Calculated properties

With HSE06@PBE, we obtain for a freestanding sheet of InS (+3% in-plane biaxial strain) an electron affinity χ of 4.5 eV. Calculations on Ag2Cu3 (space group R-3m) (+1.12% shear strain between [1-100] and [0001]) with TPSS yield a calculated energy gap of 0.0 eV. With DFT (PBEsol), we obtain for hexagonal HfC (space group P6$_{3}$/mmc) (hexagonal wurtzite as starting point) a D(E) averaged from about 0.2 eV below to about 0.2 eV above E$_{F}$ of 0.090 states/eV per atom, a G$_{VRH}$ of 75.43 GPa, a Young's modulus (Voigt–Reuss–Hill average) of 200.9 GPa, an energy difference ΔE vs. the rock salt (B1) structure of 324.7 meV atom⁻¹ and a Poisson's ratio ν$_{H}$ in the Hill approximation of 0.332. When HfC (Fm-3m) is measured, the shear modulus is 186 GPa (average shear modulus) and the Young's modulus is 460 GPa. When HfC (NaCl type, Fm-3m) is measured, the Poisson's ratio is 0.166 (298 K, sample density 11.94 g/cm3, not fully dense). With DFT-LDA, we obtain for trigonal Al$_{6}$N$_{2}$As$_{3}$Sb (space group P3m1) (fixed Ga$_{6}$N$_{2}$As$_{3}$Sb cell) a mean nearest-neighbour (NN) spacing of 2.186 Å. Calculations on huntite-type LaFe$_{3}$B$_{4}$O$_{12}$ (+1.5% biaxial strain parallel to (0001), zero out-of-plane strain) with DFT (PBEsol) (remark: not the ground state; doubtful) yield an electron effective mass of 6.64 m_e. Calculations on tetragonal HfSnSi$_{2}$O$_{8}$ (space group I$\bar{4}$m2) (biaxially strained by -1.2% in the (001) plane) with HSE06@PBE yield a calculated energy gap of 4.6 eV. With DFT (PBEsol), we obtain for fcc Al (at 16 gigapascals) a D(E) averaged from about 0.2 eV below to about 0.2 eV above E$_{F}$ of 0.342 states/eV per atom and an average band velocity magnitude at E$_{F}$ of 14.76 10⁵ m/s. Calculations on zinc-blende AlP (space group F-43m) with r2SCAN meta-GGA yield a temperature of fusion (T$_{fus}$) of 2224 K. As measured, AlP (F-43m) has a melting point of 2820 K (sphalerite, approximate, under equilibrium phosphorus vapor pressure). With DFT (PBE), we obtain for monoclinic Li$_{2}$TaNbO$_{6}$ (space group C2) (biaxially strained by +1.5% in the (001) plane) a calculated direct gap E$_{g}$,dir of 3.823 eV. With PET-OMat-S (machine-learned potential), we obtain for TaVNbCN2 (space group Amm2) (+3% biaxial strain in the (010) plane) a strain-induced change in total energy of 31.40 meV atom⁻¹ and a mean in-plane stress (negative in compression) of 14.56 GPa. With DFT (PBE), we obtain for trigonal Ga$_{2}$PAs (space group P3m1) a G$_{VRH}$ of 44.83 GPa, a Young's modulus (Voigt–Reuss–Hill average) of 110.3 GPa, a C11 of 134.3 GPa, a C12 of 42.14 GPa and a C13 of 26.75 GPa. With PET-MAD-S 1.6 (machine-learned potential), we obtain for tetragonal ZrSi$_{5}$N$_{8}$ (space group I$\bar{4}$) a volume of 11 Å³ per atom. Calculations on hexagonal diamond Si (space group P6$_{3}$/mmc) (biaxially strained by -1.5% in the (0001) plane) with DFT (PBEsol) yield a strain-induced change in total energy of 6.607 meV atom⁻¹ and a mean in-plane stress (negative in compression) of -3.538 GPa. Calculations on orthorhombic Ti$_{2}$N$_{2}$O (space group Cmc2$_{1}$) with DFT (PBEsol) yield an electron effective mass of 0.92 m_e. With WC, we obtain for MgZnSe2 (space group Pmn21) a min. optical phonon freq. at Γ (imag. as negative) of 48.74 1/cm. Calculations on tetragonal CaSe$_{2}$ (space group I4/mmm) with GW (G₀W₀@PBE) yield a calculated direct gap E$_{g}$,dir of 1.240 eV. Calculations on alpha-LiAlO$_{2}$ (space group R$\bar{3}$m) with PET-OMat-S (machine-learned potential) yield a min. optical phonon freq. at Γ (imag. as negative) of 227.3 1/cm. Calculations on tetragonal La$_{2}$AgPb (space group P4/mmm) (at 6 gigapascals) with r2SCAN meta-GGA yield an average band velocity magnitude at E$_{F}$ of 3.913 10⁵ m/s. Calculations on rhombohedral Ti$_{3}$Zr$_{2}$N$_{5}$ (space group R$\bar{3}$m) with DFT-LDA yield a D(E) averaged from about 0.2 eV below to about 0.2 eV above E$_{F}$ of 0.383 states/eV per atom. Calculations on trigonal Cr$_{2}$SeTe (space group P3m1) with DFT (PBE) (remark: not the ground state) yield a D(E) averaged from about 0.2 eV below to about 0.2 eV above E$_{F}$ of 1.108 states/eV per atom, an average band velocity magnitude at E$_{F}$ of 2.796 10⁵ m/s and a largest on-site spin moment of 3.226 Bohr magnetons. Calculations on sphalerite ZnTe (biaxially strained by -1% in the (001) plane) with HSE06@PBE yield a calculated direct gap E$_{g}$,dir of 1.941 eV. When unstrained ZnTe (cubic, F-43m) is measured, the band gap is 2.26 eV (300 K). Calculations on B8 BaO (biaxially strained by -1% in the (0001) plane) with DFT (PBE) yield a min. optical phonon freq. at Γ (imag. as negative) of 77.12 1/cm, an ε$_{∞}$ (isotropic average) of 4.517, an isotropically averaged refractive index n(λ → ∞) of 2.125 and a birefringence n$_{∥}$ − n$_{⊥}$ relative to the optic axis of 0.067. When unstrained BaO (Fm-3m) is measured, the electronic permittivity is 4 (298 K) and the refractive index is 1.98 (at 589 nm, made by fusion). With Stillinger-Weber (force field), we obtain for CdZn2STe2 (space group Cm) a volume of 27 Å³ per atom. Calculations on rhombohedral MgZnSn$_{2}$O$_{6}$ (space group R3) with DFT (PBE) yield a lattice parameter along the a axis of 5.350 Å, a c of 14.30 Å, a volumetric mass density of 5.943 g/cm^3 and a mean nearest-neighbour (NN) spacing of 2.060 Å.